compound; method; remark; formation energy (reference phases: Mo(s), HBr(g), NH3(g), H2(g)) [eV]
Mo(HBr)(NH)Br2 adsorbed on Mo/N-terminated β-Mo2N(001); rev-vdW-DF2; "this method missed its lab check; some starts fell apart, so it may be short-lived"; -3.88